1. gas-phase dissociative ionization e⁻ + ReO2(OMe) → ReO(OMe) + O⁺ + 2 e⁻: PBE0-D3(BJ)//ωB97X-D3(BJ) (remark: not checked against measurements) thermodynamic threshold (T = 0 K) 20.66 eV